Calculated properties

Task: estimate the ωB97M-V/SMD//B3LYP-D4 result for the aqueous cleavage of the B-O bond of B(OH)2-OSi(OH)3 (a cluster model of borosilicate glass) by NH2O⁻ (3 further explicit waters, etchant at 1 mol/L, associative path) (remark: this method missed its lab check).
Answer: Gibbs energy barrier at 25 °C (largest rise from the reactants or any minimum reached first) 45.1 kJ/mol and log10 of the Eyring rate per bond in s⁻¹ (25 °C, 1 mol/L of etchant) 4.9

Task: estimate the PBEsol at r2SCAN's lattice result for the Vac_O–H_i center in α-aluminium oxide [R-3c] (charge +1, C2 symmetry, local vibrational mode: the 3rd highest of 3) (remark: the H fills the vacancy).
Answer: harmonic wavenumber 912 cm-1

Task: estimate the HSE06 ΔSCF on r2SCAN+rVV10 geometries result for an N atom (in a molecule with no bond to the surface; bonded to 2 H and C; accepting an H bond from O, donating an H bond to O) of intact adsorbed BuNH2 on α-cristobalite SiO2(101) surface with 4.9 single silanol groups per nm² (θ = 0.61 nm⁻²) (remark: its lab check passed, but had no case like this).
Answer: core-level N 1s binding energy (from the vacuum level of the adsorbate-free surface, calibrated to one measured line) 405.35 eV

Task: estimate the DFT-r2SCAN result for Tl at the Σ9 symmetric tilt grain boundary with [1-10] tilt axis and (221) habit plane in fcc Au (one segregated atom for every 0.77 nm² of boundary) (remark: not checked against measurements).
Answer: free-surface segregation energy from a substitutional site in bulk Au (negative if bound) (solute at its most stable site on either fracture surface) -1.31 eV